Simulation summary

crystal, system, functional, remark, zero-point vibrational energy (ZPVE) correction to the reaction energy of the product relative to the separated reactants [eV]
clean Si(001)-2×1 with rebonded SB steps, "reaction SiH3Cl(g) → SiH2Cl* + H* (dissociative adsorption) at two neighbouring rebonded atoms at a step's foot (bare Si and bare Si), 4.73 nm² cell", r²SCAN+rVV10, "a structure isn't fully relaxed; the steps were kept buckled, though a level form with spins is lower in some methods", 0.05